{"formula": "Pt2AuIn", "sg": "P4/mmm, tetragonal", "xc": "HISS", "elastic stiffness constant C13 [GPa]": 167.0, "elastic stiffness constant C33 [GPa]": 270.8, "elastic stiffness constant C44 [GPa]": 92.26, "Poisson's ratio (Hill)": 0.335, "longitudinal wave velocity of the polycrystalline aggregate [km/s]": 4.075, "transverse wave speed c_T in a polycrystalline solid [km/s]": 2.028}
{"formula": "Cs2SrCdBi2", "sg": "P-4m2", "xc": "HSE12", "elastic stiffness constant C13 [GPa]": 9.53, "elastic stiffness constant C33 [GPa]": 22.47, "elastic stiffness constant C44 [GPa]": 5.86, "Poisson's ratio (Hill)": 0.269, "longitudinal wave velocity of the polycrystalline aggregate [km/s]": 2.229, "transverse wave speed c_T in a polycrystalline solid [km/s]": 1.253}
{"formula": "ScPt2Ga", "sg": "P4/mmm, tetragonal", "xc": "GGA-PBEsol", "elastic stiffness constant C13 [GPa]": 110.9, "elastic stiffness constant C33 [GPa]": 339.9, "elastic stiffness constant C44 [GPa]": 46.95, "orientationally averaged unscreened plasma frequency [eV]": 5.436, "ω_p (basal plane) [eV]": 6.579, "unscreened plasma frequency along c [eV]": 1.446}
{"formula": "Li2AgBiCl6", "sg": "R3, rhombohedral", "xc": "GGA-PBEsol", "elastic stiffness constant C13 [GPa]": 19.32, "elastic stiffness constant C33 [GPa]": 38.16, "elastic stiffness constant C44 [GPa]": 8.35, "Poisson's ratio (Hill)": 0.350, "longitudinal wave velocity of the polycrystalline aggregate [km/s]": 3.158, "transverse wave speed c_T in a polycrystalline solid [km/s]": 1.518}
{"formula": "Rh2AgCu3", "sg": "P4/mmm, tetragonal", "xc": "GGA-PBEsol", "elastic stiffness constant C13 [GPa]": 173.2, "elastic stiffness constant C33 [GPa]": 197.9, "elastic stiffness constant C44 [GPa]": 98.96, "maximum site-projected spin moment [μ_B]": 0.318, "orientationally averaged unscreened plasma frequency [eV]": 5.518, "ω_p (basal plane) [eV]": 6.021}
{"formula": "BaCuTe2", "sg": "I-4m2, tetragonal", "xc": "r²SCAN", "elastic stiffness constant C13 [GPa]": 34.05, "elastic stiffness constant C33 [GPa]": 56.08, "elastic stiffness constant C44 [GPa]": 19.12, "orientationally averaged unscreened plasma frequency [eV]": 2.929, "ω_p (basal plane) [eV]": 2.419, "unscreened plasma frequency along c [eV]": 3.746}
{"formula": "MoRu2Cu", "sg": "I4/mmm, tetragonal", "xc": "GGA-PBEsol", "elastic stiffness constant C13 [GPa]": 260.9, "elastic stiffness constant C33 [GPa]": 329.8, "elastic stiffness constant C44 [GPa]": 149.0, "orientationally averaged unscreened plasma frequency [eV]": 5.973, "ω_p (basal plane) [eV]": 5.943, "unscreened plasma frequency along c [eV]": 6.033}
{"formula": "Ga5P4As", "sg": "I-4", "xc": "GGA-PBEsol", "elastic stiffness constant C13 [GPa]": 57.81, "elastic stiffness constant C33 [GPa]": 129.4, "elastic stiffness constant C44 [GPa]": 64.75, "Poisson's ratio (Hill)": 0.241, "H_V (empirical estimate) [GPa]": 7.707, "longitudinal wave velocity of the polycrystalline aggregate [km/s]": 5.822}
{"formula": "NbRh2Al", "sg": "P4/mmm", "xc": "GGA-PBEsol", "elastic stiffness constant C13 [GPa]": 171.7, "elastic stiffness constant C33 [GPa]": 346.7, "elastic stiffness constant C44 [GPa]": 133.7, "orientationally averaged unscreened plasma frequency [eV]": 6.313, "ω_p (basal plane) [eV]": 6.175, "unscreened plasma frequency along c [eV]": 6.580}
{"formula": "W2IrNi", "sg": "P4/mmm, tetragonal", "xc": "HSE", "elastic stiffness constant C13 [GPa]": 233.6, "elastic stiffness constant C33 [GPa]": 509.9, "elastic stiffness constant C44 [GPa]": 193.2, "Poisson's ratio (Hill)": 0.294, "longitudinal wave velocity of the polycrystalline aggregate [km/s]": 5.395, "transverse wave speed c_T in a polycrystalline solid [km/s]": 2.914}
{"formula": "KVF2Cl2", "sg": "P4/mmm, tetragonal", "xc": "GGA-PBEsol", "elastic stiffness constant C13 [GPa]": 17.48, "elastic stiffness constant C33 [GPa]": 83.27, "elastic stiffness constant C44 [GPa]": 16.08, "maximum site-projected spin moment [μ_B]": 1.587, "Poisson's ratio (Hill)": 0.287, "longitudinal wave velocity of the polycrystalline aggregate [km/s]": 5.658}
{"formula": "MgZn5O6", "sg": "P-3m1, trigonal", "xc": "GGA-PBEsol", "elastic stiffness constant C13 [GPa]": 120.0, "elastic stiffness constant C33 [GPa]": 306.2, "elastic stiffness constant C44 [GPa]": 64.39, "Poisson's ratio (Hill)": 0.321, "longitudinal wave velocity of the polycrystalline aggregate [km/s]": 6.610, "transverse wave speed c_T in a polycrystalline solid [km/s]": 3.397}
{"formula": "Li2Ba2PAs", "sg": "P-6m2, hexagonal", "xc": "GGA-PBEsol", "elastic stiffness constant C13 [GPa]": 25.33, "elastic stiffness constant C33 [GPa]": 63.23, "elastic stiffness constant C44 [GPa]": 32.16, "Poisson's ratio (Hill)": 0.207, "longitudinal wave velocity of the polycrystalline aggregate [km/s]": 4.354, "transverse wave speed c_T in a polycrystalline solid [km/s]": 2.647}
{"formula": "Ca2MgTe3", "sg": "P-3m1", "xc": "GGA-PBEsol", "elastic stiffness constant C13 [GPa]": 29.25, "elastic stiffness constant C33 [GPa]": 73.06, "elastic stiffness constant C44 [GPa]": 30.57, "Poisson's ratio (Hill)": 0.253, "longitudinal wave velocity of the polycrystalline aggregate [km/s]": 4.118, "transverse wave speed c_T in a polycrystalline solid [km/s]": 2.369}
{"formula": "V2IrC", "sg": "R-3m, rhombohedral", "xc": "GGA-PBEsol", "elastic stiffness constant C13 [GPa]": 173.5, "elastic stiffness constant C33 [GPa]": 573.9, "elastic stiffness constant C44 [GPa]": 115.5, "orientationally averaged unscreened plasma frequency [eV]": 5.353, "ω_p (basal plane) [eV]": 6.181, "unscreened plasma frequency along c [eV]": 3.089}
{"formula": "ReInAl2", "sg": "I4/mmm, tetragonal", "xc": "HSE", "elastic stiffness constant C13 [GPa]": 89.28, "elastic stiffness constant C33 [GPa]": 262.4, "elastic stiffness constant C44 [GPa]": 74.61, "Poisson's ratio (Hill)": 0.313}
{"formula": "BaMn2SbAs", "sg": "I4mm, tetragonal", "xc": "r²SCAN", "remark": "not the ground state; doubtful: it relaxed to a cell whose proportions differ from the given one's by over 8%", "elastic stiffness constant C13 [GPa]": 27.36, "elastic stiffness constant C33 [GPa]": 50.39, "elastic stiffness constant C44 [GPa]": 19.08, "maximum site-projected spin moment [μ_B]": 4.313, "Poisson's ratio (Hill)": 0.269, "longitudinal wave velocity of the polycrystalline aggregate [km/s]": 3.473}
{"formula": "YZrZn2", "sg": "P4/mmm, tetragonal", "xc": "HSE", "elastic stiffness constant C13 [GPa]": 64.41, "elastic stiffness constant C33 [GPa]": 118.9, "elastic stiffness constant C44 [GPa]": 66.46, "Poisson's ratio (Hill)": 0.267, "longitudinal wave velocity of the polycrystalline aggregate [km/s]": 4.779, "transverse wave speed c_T in a polycrystalline solid [km/s]": 2.695}
{"formula": "BaCdCu", "sg": "P-6m2", "xc": "GGA-PBEsol", "elastic stiffness constant C13 [GPa]": 25.40, "elastic stiffness constant C33 [GPa]": 36.92, "elastic stiffness constant C44 [GPa]": 13.38, "orientationally averaged unscreened plasma frequency [eV]": 4.769, "ω_p (basal plane) [eV]": 5.155, "unscreened plasma frequency along c [eV]": 3.884}
{"formula": "KRhS2", "sg": "P-3m1, trigonal", "xc": "GGA-PBEsol", "elastic stiffness constant C13 [GPa]": 39.87, "elastic stiffness constant C33 [GPa]": 111.7, "elastic stiffness constant C44 [GPa]": 31.88, "Poisson's ratio (Hill)": 0.278, "longitudinal wave velocity of the polycrystalline aggregate [km/s]": 5.324, "transverse wave speed c_T in a polycrystalline solid [km/s]": 2.951}
{"formula": "In2Ga2AlN5", "sg": "R3m, rhombohedral", "xc": "GGA-PBEsol", "elastic stiffness constant C13 [GPa]": 88.38, "elastic stiffness constant C33 [GPa]": 342.8, "elastic stiffness constant C44 [GPa]": 63.26, "Poisson's ratio (Hill)": 0.296, "H_V (empirical estimate) [GPa]": 11.59, "longitudinal wave velocity of the polycrystalline aggregate [km/s]": 6.614}
{"formula": "YTiSe", "sg": "P4/nmm, tetragonal", "xc": "HSE", "elastic stiffness constant C13 [GPa]": 40.58, "elastic stiffness constant C33 [GPa]": 122.7, "elastic stiffness constant C44 [GPa]": 47.13, "maximum site-projected spin moment [μ_B]": 0.798, "Poisson's ratio (Hill)": 0.234}
{"formula": "MoNiAu2", "sg": "P4mm, tetragonal", "xc": "GGA-PBEsol", "elastic stiffness constant C13 [GPa]": 170.0, "elastic stiffness constant C33 [GPa]": 255.7, "elastic stiffness constant C44 [GPa]": 64.63, "orientationally averaged unscreened plasma frequency [eV]": 5.212, "ω_p (basal plane) [eV]": 5.525, "unscreened plasma frequency along c [eV]": 4.519}
{"formula": "LaSc2In", "sg": "P4/mmm, tetragonal", "xc": "r²SCAN", "elastic stiffness constant C13 [GPa]": 36.20, "elastic stiffness constant C33 [GPa]": 53.58, "elastic stiffness constant C44 [GPa]": 47.43, "Poisson's ratio (Hill)": 0.226, "longitudinal wave velocity of the polycrystalline aggregate [km/s]": 3.956, "transverse wave speed c_T in a polycrystalline solid [km/s]": 2.354}
{"formula": "MnAlSn", "sg": "I4mm", "xc": "HSE", "elastic stiffness constant C13 [GPa]": 104.9, "elastic stiffness constant C33 [GPa]": 203.8, "elastic stiffness constant C44 [GPa]": 129.2, "Poisson's ratio (Hill)": 0.223, "longitudinal wave velocity of the polycrystalline aggregate [km/s]": 6.059, "transverse wave speed c_T in a polycrystalline solid [km/s]": 3.616}
{"formula": "CsNaMgSe2", "sg": "I-4m2, tetragonal", "xc": "GGA-PBEsol", "elastic stiffness constant C13 [GPa]": 11.21, "elastic stiffness constant C33 [GPa]": 28.90, "elastic stiffness constant C44 [GPa]": 7.63, "median of the energy distribution of optical transitions [eV]": 5.533, "Poisson's ratio (Hill)": 0.265, "longitudinal wave velocity of the polycrystalline aggregate [km/s]": 3.082}
{"formula": "BaYTe2", "sg": "P4/mmm, tetragonal", "xc": "GGA-PBEsol", "elastic stiffness constant C13 [GPa]": 7.57, "elastic stiffness constant C33 [GPa]": 128.1, "elastic stiffness constant C44 [GPa]": 13.18, "orientationally averaged unscreened plasma frequency [eV]": 3.843, "ω_p (basal plane) [eV]": 3.854, "unscreened plasma frequency along c [eV]": 3.821}
{"formula": "NaBeAs", "sg": "P4/nmm, tetragonal", "xc": "GGA-PBEsol", "elastic stiffness constant C13 [GPa]": 22.58, "elastic stiffness constant C33 [GPa]": 68.55, "elastic stiffness constant C44 [GPa]": 30.60, "Poisson's ratio (Hill)": 0.225, "longitudinal wave velocity of the polycrystalline aggregate [km/s]": 5.107, "transverse wave speed c_T in a polycrystalline solid [km/s]": 3.042}
{"formula": "CaPdAs2O6", "sg": "R3, rhombohedral", "xc": "r²SCAN", "elastic stiffness constant C13 [GPa]": 53.94, "elastic stiffness constant C33 [GPa]": 88.90, "elastic stiffness constant C44 [GPa]": 26.26, "Poisson's ratio (Hill)": 0.340, "longitudinal wave velocity of the polycrystalline aggregate [km/s]": 5.071, "transverse wave speed c_T in a polycrystalline solid [km/s]": 2.497}
{"formula": "AlSiS3", "sg": "P-31m, trigonal", "xc": "rVV10", "elastic stiffness constant C13 [GPa]": 8.17, "elastic stiffness constant C33 [GPa]": 37.97, "elastic stiffness constant C44 [GPa]": 4.29, "Poisson's ratio (Hill)": 0.283}
{"formula": "YCoH6", "sg": "R-3m, rhombohedral", "xc": "GAM", "elastic stiffness constant C13 [GPa]": 32.86, "elastic stiffness constant C33 [GPa]": 113.0, "elastic stiffness constant C44 [GPa]": 30.14, "Poisson's ratio (Hill)": 0.250, "longitudinal wave velocity of the polycrystalline aggregate [km/s]": 5.505, "transverse wave speed c_T in a polycrystalline solid [km/s]": 3.180}
{"formula": "CdIn4P4S", "sg": "R3m, rhombohedral", "xc": "GGA-PBEsol", "elastic stiffness constant C13 [GPa]": 38.85, "elastic stiffness constant C33 [GPa]": 118.2, "elastic stiffness constant C44 [GPa]": 24.87, "Poisson's ratio (Hill)": 0.306, "longitudinal wave velocity of the polycrystalline aggregate [km/s]": 4.670, "transverse wave speed c_T in a polycrystalline solid [km/s]": 2.468}